compound	space group	case	theory	remark	E_vac − EF [eV]
Ir2RhAl8	-	(001) film, about 11 Å thick (on the ordered crystal's own axes), with Ti for the outermost Al	HSE06	doubtful	4.57
NiAsS (nickel sulfarsenide)	Pca21, no. 29	(010)-oriented surface, film thickness 16.8 Å	r2SCAN	-	5.00